{"formula": "VSe5", "sg": "Cmcm, orthorhombic", "xc": "r2SCAN+rVV10", "highest magnetic moment on any atom [Bohr magnetons]": 1.22, "μ_0M_s [T]": 0.00, "magnitude of the spin polarisation P at the Fermi energy [%]": 0.00, "lowest energy among non-FM spin configurations, referenced to FM [meV per magnetic atom]": -9}
{"formula": "V2SiSe5", "sg": "P21/m, monoclinic", "xc": "r2SCAN+rVV10", "highest magnetic moment on any atom [Bohr magnetons]": 1.84, "μ_0M_s [T]": 0.27, "lowest energy among non-FM spin configurations, referenced to FM [meV per magnetic atom]": 1}
{"formula": "NaSrGd2Y3O5Cl6", "sg": "Cm, monoclinic", "xc": "HSE06", "highest magnetic moment on any atom [Bohr magnetons]": 6.89, "μ_0M_s [T]": 0.00, "lowest energy among non-FM spin configurations, referenced to FM [meV per magnetic atom]": -33}
{"formula": "CuZn9O10", "sg": "Cm, monoclinic", "xc": "r2SCAN+U+rVV10", "highest magnetic moment on any atom [Bohr magnetons]": 0.71, "μ_0M_s [T]": 0.00, "lowest energy among non-FM spin configurations, referenced to FM [meV per magnetic atom]": -1}
{"formula": "Fe3GaAl2", "sg": "C2/m, monoclinic", "xc": "r2SCAN", "highest magnetic moment on any atom [Bohr magnetons]": 2.52, "μ_0M_s [T]": 0.00, "magnitude of the spin polarisation P at the Fermi energy [%]": 0.00, "lowest energy among non-FM spin configurations, referenced to FM [meV per magnetic atom]": -127.1}
{"formula": "Fe16Al4Ge3O32", "sg": "P1, triclinic", "xc": "r2SCAN", "highest magnetic moment on any atom [Bohr magnetons]": 3.71, "μ_0M_s [T]": 1.26, "lowest energy among non-FM spin configurations, referenced to FM [meV per magnetic atom]": -59}
{"formula": "TaCo3", "sg": "R-3m, rhombohedral", "xc": "r2SCAN", "highest magnetic moment on any atom [Bohr magnetons]": 0.99, "μ_0M_s [T]": 0.46, "magnitude of the spin polarisation P at the Fermi energy [%]": 91, "lowest energy among non-FM spin configurations, referenced to FM [meV per magnetic atom]": 6}
{"formula": "V2Cr2C3", "sg": "R-3m", "xc": "r2SCAN", "highest magnetic moment on any atom [Bohr magnetons]": 1.42, "μ_0M_s [T]": 0.00, "magnitude of the spin polarisation P at the Fermi energy [%]": 0.00, "lowest energy among non-FM spin configurations, referenced to FM [meV per magnetic atom]": -94}
{"formula": "MnTiTe2", "sg": "R-3m, rhombohedral", "xc": "r2SCAN", "highest magnetic moment on any atom [Bohr magnetons]": 4.42, "μ_0M_s [T]": 0.00}
{"formula": "TiTa2V2C4As", "sg": "P63/mmc", "xc": "r2SCAN", "remark": "the magnetic order is undecided", "highest magnetic moment on any atom [Bohr magnetons]": 0.35, "μ_0M_s [T]": 0.00, "magnitude of the spin polarisation P at the Fermi energy [%]": 0.00, "lowest energy among non-FM spin configurations, referenced to FM [meV per magnetic atom]": -2}
{"formula": "ScZrFe4", "sg": "F-43m, cubic", "xc": "r2SCAN", "highest magnetic moment on any atom [Bohr magnetons]": 2.51, "μ_0M_s [T]": 0.92, "magnitude of the spin polarisation P at the Fermi energy [%]": 19, "lowest energy among non-FM spin configurations, referenced to FM [meV per magnetic atom]": 177}
{"formula": "Sr2N2S", "sg": "P42/mmc, tetragonal", "xc": "r2SCAN", "highest magnetic moment on any atom [Bohr magnetons]": 0.27, "μ_0M_s [T]": 0.00, "lowest energy among non-FM spin configurations, referenced to FM [meV per magnetic atom]": -116}